Q: What does r2SCAN on HSE06 geometries give for B on Si's site next to interstitial Si in diamond cubic Si [Fd-3m] (charge 0, spin 1/2, about Cs symmetry, nucleus: Si with 4 Si at 2.33 to 2.36 Å, 3.25 Å from the atom with the most spin) (remark: this charge is never the stable one; the isotropic part lacks core polarization)?
A: The ²⁹Si isotropic hyperfine coupling constant is -84.7 MHz and the anisotropic ²⁹Si hyperfine constant b (A∥ = a + 2b) is -17.0 MHz.